First-principles data

bare Mo(110), reaction NMe2* → NMe* + CH3* (ligand's decomposition on a metal; following HNMe2 → NMe2* + H), 1.12 nm² cell; r²SCAN+rVV10 (remark: not checked against measurements); net energy change on reaction, ΔE -1.50 eV; reaction energy for forming the product at the most favorable site found -1.65 eV
the reaction RhCp(CO)2* + H* → Rh(CO)2* + CpH* on Rh(111); RPBE//rev-vdW-DF2 (remark: this method puts whole depositions too far uphill); reaction energy at infinite separation of the adsorbed species 0.29 eV
reaction RuCp2* + O* → Ru(Cp)* + cyclo[CH(O)CHCHCHCH]* on Ru(0001); r²SCAN+rVV10//rev-vdW-DF2 (remark: this method puts whole depositions too far uphill); reaction energy at infinite separation of the adsorbed species -0.81 eV
amorphous Al2O3 with 7.2 OH/nm², reaction O-H* + Mo(NtBu)2(NMe2)2 → O-Mo(NtBu)2(NMe2)* + HNMe2 (Mo(NtBu)2(NMe2)2 = bis(tert-butylimido)bis(dimethylamido)molybdenum) at a full inhibitor layer of bis(dimethylamino)dimethylsilane (bound by SiMe2(NMe2)2 + H* → SiC4H12N* + C2H7N; 1.8 per nm²), 1.11 nm² cell; ωB97M-V//r²SCAN+rVV10 (remark: not checked against measurements; one patch of a glass that a learned potential made; the separated products may be too high; the slab has a lower form); reaction energy including product desorption, relative to the separated reactants 0.06 eV
amorphous Si3N4 surface with 4.3 NH2 nm⁻² and 4.3 NH nm⁻², reaction NH2* + Si(OH)(OtBu)3 → C12H27O4Si* + NH3 (Si(OH)(OtBu)3 = tris(tert-butoxy)(hydroxy)silane), 1.16 nm² cell; ωB97M-V//r²SCAN+rVV10 (remark: not checked against measurements; its edge-sharing tetrahedra may be unusually reactive; one patch of a glass that a learned potential made; the gaseous product is hardly bound there; the slab has a lower form); ΔE, separated reactants → adsorbed products -1.74 eV
otherwise H-covered Si0.75Ge0.25(001)-2×1, strained to the lattice of Si (−1.0%), reaction Cl* + H* → HCl(g) (recombinative desorption) at the two atoms of one dimer (Ge-Cl and Ge-H), 2.36 nm² cell; RPBE//r²SCAN+rVV10 (remark: not checked against measurements; one random arrangement of the alloy); energy of reaction to the separated products 1.52 eV; surface reaction energy excluding product desorption 1.53 eV; E_des of the gaseous product -0.01 eV
Na2Si2O5 glass, reaction Si-O + H2O → Si-OH + H-O of one molecule with one Si-O bond, at one 1.56 Å bond picked as typical, with the attacked Si bonded to 4 O, and the leaving O to 1 Si and 3 Na at angles of 112°, 113° and 144° to the bond; PBE0-D3(BJ) on r²SCAN+rVV10 geometries (remark: the same calculation in r2SCAN+rVV10 missed its lab check on reaction energies; a learned potential made the glass; other bonds change too; the search is unsure in glasses with a metal; the attacked bond doesn't fully break; includes a lasting rearrangement of the glass); overall reaction energy from the free gas molecule and guest-free glass to the product (negative if downhill) 0.15 eV
otherwise H-covered 4H-SiC(000-1), reaction SiH2Cl2(g) → SiH2Cl* + Cl* (dissociative adsorption) at two neighbouring top atoms (bare C and bare C), 0.98 nm² cell; rev-vdW-DF2//r²SCAN+rVV10 (remark: not checked against measurements); overall reaction energy, from the separated reactants to the product -2.97 eV
RhH* + H* → Rh* + H2* over the Al/Rh-terminated RhAl (110) surface; RPBE//rev-vdW-DF2 (remark: this method puts whole depositions too far uphill); reaction energy at infinite separation of the adsorbed species 0.42 eV
Co(0001) (clean surface), reaction aniline → NHPh* + H* (by N-H scission), 0.84 nm² cell; RPBE//r²SCAN+rVV10 (remark: not checked against measurements); reaction energy with the products still adsorbed and the surface annealed, referenced to the separated reactants 0.31 eV
detachment of HN(CH3)2 from the Mo center of Mo(HN(CH3)2)(NH2)* yielding Mo(NH2)* and HN(CH3)2* on the Mo/N termination of β-Mo2N(001); RPBE//rev-vdW-DF2 (remark: this method puts whole depositions too far uphill); reaction energy at infinite separation of the adsorbed species 0.40 eV
the reaction WOF4* → WF4* + O* on Si-terminated tetragonal WSi2(112); r²SCAN+rVV10//rev-vdW-DF2 (remark: this method puts whole depositions too far uphill; the surface itself rearranges); reaction energy at infinite separation of the adsorbed species -0.85 eV
the reaction Ni(CO)3* → Ni(CO)2* + CO* on Al/Ni-terminated NiAl(110) precovered with 5.3 Al(CH3) per nm², 0.94 nm² cell; RPBE//rev-vdW-DF2 (remark: this method puts whole depositions too far uphill); reaction energy at infinite separation of the adsorbed species -1.10 eV
the reaction Ti(NH)I3* → Ti(HI)NI2* on N/Ti-terminated TiN(100); optB88-vdW//rev-vdW-DF2 (remark: this method puts whole depositions too far uphill; a bond is so stretched that an adsorbate may be little more than its pieces); reaction energy at infinite separation of the adsorbed species 2.24 eV
Zr2Al2O7 glass, reaction Zr-O + HF → Zr-F + H-O of one molecule with one Zr-O bond, lowest found in a search over such bonds; rev-vdW-DF2 on r²SCAN+rVV10 geometries (remark: the same calculation in r2SCAN+rVV10 missed its lab check on reaction energies; a learned potential made the glass; the search is unsure in glasses with a metal); overall reaction energy from the free gas molecule and guest-free glass to the product (negative if downhill) -1.24 eV
splitting of adsorbed C2H5 into adsorbed C2H4 and one hydrogen adatom on the nitrogen-terminated (10-11) plane of epsilon-phase TaN; rev-vdW-DF2 (remark: not checked against measurements); reaction energy at infinite separation of the adsorbed species -0.78 eV
reaction Ni(CH3CH(CH3)NC(CH3)NC(CH3)CH3)(iPr-amd)* → Ni(iPr-amd)* + CH3CH(CH3)NC(CH3)NC(CH3)CH3* on Ni-terminated δ-Ni2Si(100) (axes b < a < c), iPr-amd: N,N'-diisopropylacetamidinate; r²SCAN+rVV10//rev-vdW-DF2 (remark: this method puts whole depositions too far uphill); reaction energy at infinite separation of the adsorbed species -0.98 eV
bare Pt(111), reaction Cl* + SiMe3* → SiMe3Cl (ligand's removal by a reducing agent's fragment; following SiMe3Cl → SiMe3* + Cl*; the grafted Si is bonded to one Pt of the surface), 1.07 nm² cell; r²SCAN+rVV10 (remark: not checked against measurements; its electronic state is in doubt); energy of reaction to the separated products 1.49 eV; surface reaction energy excluding product desorption 0.69 eV; E_des of the gaseous product 0.80 eV
Al2SiO5 glass, reaction Al-O + HF → Al-F + H-O of one molecule with one Al-O bond, at one 1.72 Å bond picked for a low transition state, with the attacked Al bonded to 4 O, and the leaving O to 1 Si and 1 Al at an angle of 156° to the bond; rev-vdW-DF2 on r²SCAN+rVV10 geometries (remark: the same calculation in r2SCAN+rVV10 missed its lab check on reaction energies; a learned potential made the glass; other bonds change too; the search is unsure in glasses with a metal; the molecule splits at another bond first; the attacked bond doesn't fully break); overall reaction energy from the free gas molecule and guest-free glass to the product (negative if downhill) -1.28 eV
reaction AlH(Cp)* → Al(Cp)* + H* on Al-terminated Al3Ti(110); optB88-vdW//rev-vdW-DF2 (remark: this method puts whole depositions too far uphill); reaction energy at infinite separation of the adsorbed species 0.07 eV
SiHN(CH3)2_ads → SiN(CH3)2_ads + H_ads on silicon-terminated Mo5Si3(110); r²SCAN+rVV10//rev-vdW-DF2 (remark: not checked against measurements); reaction energy at infinite separation of the adsorbed species -0.38 eV
bond scission of adsorbed CH3CH that gives CH3* and CH* on Si-terminated C54-type TiSi2(111); optB88-vdW//rev-vdW-DF2 (remark: not checked against measurements); reaction energy at infinite separation of the adsorbed species -0.07 eV
surface step SiH2OC(CH3)(CHC(CH3)(O))* → SiHOC(CH3)(CHC(CH3)(O))* + H* on the Ni/Si-terminated NiSi(111) surface; optB88-vdW//rev-vdW-DF2 (remark: not checked against measurements); reaction energy at infinite separation of the adsorbed species -0.41 eV
clean Si(001)-2×1 having a lone antimony atom in the subsurface position just under the site, reaction Si2H6(g) → Si2H5* + H* (dissociative adsorption) at the two atoms of one dimer (bare Si and bare Si), 2.36 nm² cell; r²SCAN+rVV10 (remark: not checked against measurements); overall reaction energy, from the separated reactants to the product -2.37 eV; energy change from the separated reactants to the product, at the best site located -2.65 eV
bare Cu(100), reaction BuSH → SBu* + H* (by S-H scission; BuSH = butanethiol), 1.01 nm² cell; rev-vdW-DF2//r²SCAN+rVV10 (remark: not checked against measurements); reaction energy with the products still adsorbed and the surface annealed, referenced to the separated reactants -1.90 eV
otherwise clean Si0.5Ge0.5(001)-2×1, strained to the lattice of Si (−2.0%), reaction H* + H* → H2(g) (recombinative desorption) at neighbouring atoms of two dimers in one row (Si-H and Si-H), 2.36 nm² cell; RPBE//r²SCAN+rVV10 (remark: not checked against measurements; one random arrangement of the alloy); energy of reaction to the separated products 1.31 eV; surface reaction energy excluding product desorption 1.45 eV
MoSi2(10-11) surface reaction SiHN(CH3)2* → SiN(CH3)2* + H* (hexagonal crystal structure, Si-terminated slab); RPBE//rev-vdW-DF2 (remark: not checked against measurements); reaction energy at infinite separation of the adsorbed species -0.51 eV
a-SiCN:H (21 at.% H, Si46N32C26H28), reaction Si-H + H2O → Si-OH + H2 of one molecule with one Si-H bond, at one 1.48 Å bond picked as typical, with the attacked Si bonded to 1 H, 1 N and 2 C, and the leaving H to 1 Si; rev-vdW-DF2 on r²SCAN+rVV10 geometries (remark: the same calculation in r2SCAN+rVV10 missed its lab check on reaction energies; the glass is a bond-switching model; this glass's gap and easiest reactions may be those of defects); net reaction energy (zero at infinitely separated molecule and glass, byproduct evolved as free gas, exothermic negative) -0.77 eV
SiCl4_ad → SiCl3_ad + Cl_ad on PtSi (011) (Si-terminated, axes b < a < c); rev-vdW-DF2 (remark: not checked against measurements); reaction energy at infinite separation of the adsorbed species -1.49 eV
amorphous SiO2 with 4.1 OH per nm², reaction Mo(cht)(CO)3 → Mo(cht)(CO)2* + CO (Mo(cht)(CO)3 = tricarbonyl(cycloheptatriene)molybdenum) at a full inhibitor layer of acetic acid (bound by AcOH + OH* → C2H3O2* + H2O; 3.4 per nm²), 1.45 nm² cell; HSE06-D3(BJ)//r²SCAN+rVV10 (remark: not checked against measurements; a spectator ligand has slipped on or left its metal; one patch of a glass that a learned potential made; the slab has a lower form); ΔE, separated reactants → adsorbed products 1.52 eV
AlN glass, reaction Al-N + H2 → Al-H + H-N of one molecule with one Al-N bond, at one 1.9 Å bond picked as typical, with the attacked Al bonded to 4 N, and the leaving N to 4 Al at angles of 112°, 116° and 121° to the bond; r²SCAN+rVV10 (remark: this method missed its lab check on reaction energies; a learned potential made the glass; other bonds change too; the search is unsure in glasses with a metal; the attacked bond doesn't fully break); overall reaction energy from the free gas molecule and guest-free glass to the product (negative if downhill) 0.69 eV
I detachment step Al(CH3CH(CH2)CH3)2I(ad) → Al(CH3CH(CH2)CH3)2(ad) + I(ad) on the Al-terminated theta-CuAl2(001) slab; rev-vdW-DF2 (remark: this method puts whole depositions too far uphill); reaction energy at infinite separation of the adsorbed species 0.17 eV